Calculated properties

| formula | symmetry | case | functional | remark | result |
|---|---|---|---|---|---|
| diamond (carbon) | - | Pd_C, total spin moment of 2 μB in the 0 charge state and 3 μB in the -1 charge state | DD-r²SCAN | the spin is unsure; such values missed their lab check | energy released on relaxing charge state 0 from the equilibrium geometry of charge state -1 to its own 0.22 eV; S (q = 0, from the q = -1 geometry) 5.3; effective harmonic phonon energy of the q = 0 potential energy curve in the 0/-1 configuration coordinate diagram 41 meV; energy released on relaxing charge state -1 from the equilibrium geometry of charge state 0 to its own 0.20 eV; S (q = -1, from the q = 0 geometry) 5.2; effective harmonic phonon energy of the q = -1 potential energy curve in the 0/-1 configuration coordinate diagram 39 meV |
| cubic yttria | Ia-3, cubic | N_O, total spin moment of 0 μB in the +1 charge state and 1 μB in the 0 charge state | HSE | one charge is never the lowest (negative U); the spin is unsure; a lower electronic state was found; such values missed their lab check | energy released on relaxing charge state +1 from the equilibrium geometry of charge state 0 to its own 1.96 eV; energy released on relaxing charge state 0 from the equilibrium geometry of charge state +1 to its own 4.23 eV |
| zinc-blende indium phosphide | - | In_P, total spin moment of 1 μB in the -1 charge state and 0 μB in the -2 charge state | HSE | such values missed their lab check | energy released on relaxing charge state -1 from the equilibrium geometry of charge state -2 to its own 0.24 eV; S (q = -1, from the q = -2 geometry) 16; effective harmonic phonon energy of the q = -1 potential energy curve in the -1/-2 configuration coordinate diagram 13 meV; energy released on relaxing charge state -2 from the equilibrium geometry of charge state -1 to its own 0.26 eV; S (q = -2, from the q = -1 geometry) 16; effective harmonic phonon energy of the q = -2 potential energy curve in the -1/-2 configuration coordinate diagram 15 meV |
| w-aluminum nitride | - | Mo_Al, total spin moment of 4 μB in the -1 charge state and 5 μB in the -2 charge state | HSE | such values missed their lab check | energy released on relaxing charge state -1 from the equilibrium geometry of charge state -2 to its own 0.89 eV; S (q = -1, from the q = -2 geometry) 31; effective harmonic phonon energy of the q = -1 potential energy curve in the -1/-2 configuration coordinate diagram 23 meV; energy released on relaxing charge state -2 from the equilibrium geometry of charge state -1 to its own 0.88 eV; S (q = -2, from the q = -1 geometry) 29; effective harmonic phonon energy of the q = -2 potential energy curve in the -1/-2 configuration coordinate diagram 25 meV |
| ordered Hf0.5Zr0.5O2 | Pc, monoclinic | V_O-Ga_Hf associate, at an O site coordinated by 2 Hf and 1 Zr (mean distance 2.11 Å), magnetic moment 1 μB in charge state -2 and 0 μB in charge state -3 | HSE | it has rearranged away from the named sites; such values missed their lab check | energy released on relaxing charge state -2 from the equilibrium geometry of charge state -3 to its own 0.87 eV; S (q = -2, from the q = -3 geometry) 34; effective harmonic phonon energy of the q = -2 potential energy curve in the -2/-3 configuration coordinate diagram 19 meV; energy released on relaxing charge state -3 from the equilibrium geometry of charge state -2 to its own 0.79 eV; S (q = -3, from the q = -2 geometry) 27; effective harmonic phonon energy of the q = -3 potential energy curve in the -2/-3 configuration coordinate diagram 21 meV |
| bixbyite indium(III) oxide | - | V_In-Zn_In associate, on In bonded to 6 O at 2.18 Å on average and In bonded to 6 O at 2.19 Å on average, magnetization 0 μB per cell at charge -2 and 1 μB per cell at charge -3, not the lowest-energy form at charge -2 | HISS | one charge is never the lowest (negative U); a lower electronic state was found; the pair isn't bound at some charges; such values missed their lab check | energy released on relaxing charge state -2 from the equilibrium geometry of charge state -3 to its own 3.44 eV |
| diamond cubic Si | Fd-3m | S on Si's site next to S on Si's site, net spin 0 μB at charge +2 and 1 μB at charge +1 | r²SCAN | depends on the cell's size; such values missed their lab check | energy released on relaxing charge state +2 from the equilibrium geometry of charge state +1 to its own 0.02 eV; S (q = +2, from the q = +1 geometry) 0.80; effective harmonic phonon energy of the q = +2 potential energy curve in the +2/+1 configuration coordinate diagram 25 meV; energy released on relaxing charge state +1 from the equilibrium geometry of charge state +2 to its own 0.02 eV; S (q = +1, from the q = +2 geometry) 0.78; effective harmonic phonon energy of the q = +1 potential energy curve in the +2/+1 configuration coordinate diagram 24 meV |
| β-silicon nitride | - | Mg_Si-Hf_Si associate, total spin moment of 1 μB in the +1 charge state and 0 μB in the 0 charge state, with a metastable structure in the 0 charge state | DD-r²SCAN | from an extrapolated curve; such values missed their lab check | energy released on relaxing charge state +1 from the equilibrium geometry of charge state 0 to its own 0.80 eV; S (q = +1, from the q = 0 geometry) 12 |